At the rev-vdW-DF2//r²SCAN+rVV10 level, the reaction O-H* + SiH2(NEt2)2 → O-SiH2(NEt2)* + HNEt2 (first ligand exchange) on bixbyite In2O3(111) with a bridging hydroxyl coverage of 3.4 OH/nm² (1.78 nm² cell) (remark: r2SCAN+rVV10 missed its lab check on barriers; no saddle was found; the barrier from the intact adsorbed state is unknown) shows an effective energy barrier including the desorption step (largest climb from any state to any later state) of 0.24 eV. At the rev-vdW-DF2 level, fluorine in-diffusion at Pd(111) (the most weakly bound atom of an adsorbed layer of 5.0 F atoms/nm² (3 per cell), with the others left on the surface, from its most stable site on the surface to that 2.15 to 4.3 Å deep) (remark: not checked against measurements; the saddle leads to a state with a displaced host atom) shows an overall ΔE‡ (no ZPE correction) of 3.24 eV, a change in the energy barrier on including zero-point energy of -0.01 eV and a frequency prefactor evaluated at 300 °C of 2.4e+12 s⁻¹. At the r²SCAN+rVV10 level, the reaction O-H* + O-Hf(C5H5)(NMe2)2* → (O)2Hf(C5H5)(NMe2)* + HNMe2 (later ligand exchange; following O-H* + HfCp(NMe2)3 → O-Hf(C5H5)(NMe2)2* + HNMe2; the grafted Hf is bonded to two O and one OH of the surface) on hydroxylated m-ZrO2(001), OH_br density = 7.5 nm⁻² (br = bridging) (1.07 nm² cell) (remark: this method missed its lab check on barriers; the path ends above the lowest product, and the step's own rise may be far lower) shows an effective energy barrier including the desorption step (largest climb from any state to any later state) of 0.94 eV. At the RPBE on rescaled rev-vdW-DF2 geometries level, inward transport of atomic oxygen at the Mo3Si (110) facet terminated by silicon (the most weakly bound atom of an adsorbed layer of 10.3 O atoms/nm² (7 per cell), with the others left on the surface, from its most stable site on the surface to that up to 2.15 Å deep) (remark: not checked against measurements) shows an overall ΔE‡ (no ZPE correction) of 2.10 eV. At the BEEF-vdW on rescaled rev-vdW-DF2 geometries level, P migration toward the Si-terminated (011) face of IrSi from below (axes b < a < c, 1.3 P atoms/nm², from its most stable site up to 2.15 Å deep to that on the surface) (remark: not checked against measurements; a host atom moved far off its site; metastable, as a structure with a displaced host atom lies over 1 eV lower; a lower route may have been missed; the saddle leads to a state with a displaced host atom) shows an overall ΔE‡ (no ZPE correction) of 0.22 eV. At the RPBE//r²SCAN+rVV10 level, the reaction O-SiH2(NHtBu)* + O → O-SiH(NHtBu)* + OH (hydrogen abstraction by a radical; following O-H* + SiH2(NHtBu)2 → O-SiH2(NHtBu)* + tBuNH2; the grafted Si is bonded to one O of the surface) on hydroxylated α-cristobalite SiO2(101) (single silanols, 4.9 OH/nm²) (1.63 nm² cell) (remark: not checked against measurements; no saddle was found) shows an overall Ea (max. rise from any state to a later state, incl. desorption) of 0.09 eV. At the rev-vdW-DF2//r²SCAN+rVV10 level, the ligand transfer F* + SiCl2(CH3)2 → Cl* + SiFCl(CH3)2, which hands Cl to a top Hf atom (originally bonded to 6 F) on amorphous form of HfF4 (1.39 nm² cell) (remark: r2SCAN+rVV10 missed its lab check on barriers; a more strongly bound state lies off this path; one site of one small amorphous model) shows an overall activation barrier including product desorption (maximum energy increase from any state to a subsequent one) of 0.65 eV. At the ωB97M-V//r²SCAN+rVV10 level, the ligand transfer F* + ZrCl4 → Cl* + ZrFCl3, which hands Cl to a top Zn atom (originally bonded to 4 F and 1 O) on F-terminated wurtzite ZnO(10-10) with 11.9 F/nm² (1.34 nm² cell) (remark: r2SCAN+rVV10 missed its lab check on barriers; a higher saddle may lie on the way; a more strongly bound state lies off this path; the surface is metastable, as it has a lower form) shows an overall activation barrier including product desorption (maximum energy increase from any state to a subsequent one) of 1.76 eV. According to rev-vdW-DF2, sulfur in-diffusion at Ru(0001) (1.7 S atoms/nm², from its most stable site on the surface to that 2.15 to 4.3 Å deep) (remark: not checked against measurements; the saddle leads to a state with a displaced host atom) has an overall ΔE‡ (no ZPE correction) of 6.83 eV and a change in the energy barrier on including zero-point energy of 0.01 eV. At the rev-vdW-DF2//r²SCAN+rVV10 level, the reaction N-H* + HfCl4 → N-HfCl3* + HCl (first ligand exchange) on Si(100)-(2×1) with NH2-Si-Si-H dimers, all oriented the same way along the row (1.18 nm² cell) (remark: r2SCAN+rVV10 missed its lab check on barriers; a higher saddle may lie on the way; the path ends above the lowest product, and the step's own rise may be far lower) shows an effective energy barrier including the desorption step (largest climb from any state to any later state) of 2.06 eV. At the HSE06-D3(BJ)//r²SCAN+rVV10 level, the reaction N-H* + MoO2Cl2 → N-MoO2Cl* + HCl (first ligand exchange) on aminated monoclinic HfO2(001), with 3.8 bridging NH2 and 3.8 bridging OH per nm² (1.06 nm² cell) (remark: r2SCAN+rVV10 missed its lab check on barriers; a higher saddle may lie on the way; a lower path may exist; the path ends above the lowest product, and the step's own rise may be far lower) shows an effective energy barrier including the desorption step (largest climb from any state to any later state) of 2.09 eV. At the r²SCAN+rVV10 level, the reaction C2H5* + H* → C2H6(g) (recombinative desorption) at two neighbouring top atoms (N-C2H5 and N-H) on otherwise H-terminated GaN(000-1) (H on three top atoms in four, 1.05 nm² cell) (remark: this method missed its lab check on barriers; a spin crossing wasn't calculated) shows an effective energy barrier including the desorption step (largest climb from any state to any later state) of 3.83 eV. At the r²SCAN+rVV10 on rescaled rev-vdW-DF2 geometries level, nitrogen in-diffusion at Mo(100) (the most weakly bound atom of an adsorbed layer of 5.0 N atoms/nm² (4 per cell), with the others left on the surface, from its most stable site up to 2.15 Å deep to that 2.15 to 4.3 Å deep) (remark: not checked against measurements) shows an overall ΔE‡ (no ZPE correction) of 1.89 eV. According to r²SCAN+rVV10 on rescaled rev-vdW-DF2 geometries, fluorine in-diffusion at W(100) (1.2 F atoms/nm², from its most stable site up to 2.15 Å deep to that 2.15 to 4.3 Å deep) (remark: not checked against measurements) has an overall ΔE‡ (no ZPE correction) of 0.76 eV. According to r²SCAN+rVV10 on rescaled rev-vdW-DF2 geometries, inward transport of atomic fluorine at the ScSi (010) facet terminated by scandium (axes c < a < b, 1.7 F atoms/nm², from its most stable site on the surface to that up to 2.15 Å deep) (remark: not checked against measurements; the saddle leads to a state with a displaced host atom) has an overall ΔE‡ (no ZPE correction) of 3.76 eV. At the ωB97M-V//r²SCAN+rVV10 level, the ligand transfer Cl* + Sn(acac)2 → acac* + SnCl(acac), which hands acac to a top Mg atom (originally bonded to 5 Cl) on MgCl2(10-14) surface (1.56 nm² cell) (remark: r2SCAN+rVV10 missed its lab check on barriers; a lower path may exist; a more strongly bound state lies off this path) shows an overall activation barrier including product desorption (maximum energy increase from any state to a subsequent one) of 1.18 eV. According to r²SCAN+rVV10 on rescaled rev-vdW-DF2 geometries, outdiffusion of atomic hydrogen at the aluminum/ruthenium-terminated RuAl(110) surface (the most weakly bound atom of an adsorbed layer of 10.5 H atoms/nm² (8 per cell), with the others left on the surface, from its most stable site 2.15 to 4.3 Å deep to that up to 2.15 Å deep) (remark: not checked against measurements; the slab may have a lower magnetic state) has an overall ΔE‡ (no ZPE correction) of 0.20 eV.